First-principles data

Within DD-r2SCAN, sulfur substituting for oxygen (S_O) in ordered Hf0.5Zr0.5O2 (Pc) (on the O site with 1 Hf + 2 Zr neighbours at a mean 2.11 Å, net spin 0 μB at charge 0 and 1 μB at charge -1, in a metastable form at charge 0) (remark: such values missed their lab check) is found to have a vertical photoionization energy for electron emission from charge state -1 of 1.56 eV.
A substitutional platinum impurity complexed with fluorine at an interstitial site (Pt_Si–F_i) in Si-I (net spin 1 μB at charge 0 and 0 μB at charge -1, in a metastable form at charge -1) was studied in r2SCAN (remark: one charge would lose its carrier to a band; such energies were too low in their lab check), where its vertical photoionization energy for electron emission from charge state -1 equals 0.12 eV and its vertical optical emission energy, defect to valence band, charge -1 before capture equals 0.66 eV.
Sn on Y's site in cubic Y2O3 (Ia-3) (on the Y site with 6 O neighbours at a mean 2.28 Å, net spin 1 μB at charge -2 and 0 μB at charge -3) was studied in r2SCAN (remark: one charge is never the lowest (negative U); such energies were too low in their lab check), where its vertical photoionization energy for electron emission from charge state -3 equals 0.95 eV.